At the r²SCAN level, BaSrCa2Sb2O (I4mm) (under biaxial strain of -1.2% in the (001) plane) shows a lowest optical phonon at the zone centre (negative if imaginary) of 65.62 cm⁻¹.

At the GGA-PBEsol level, SnNb4Ge5 (R3m) shows an energy of formation of 0.04 eV per atom.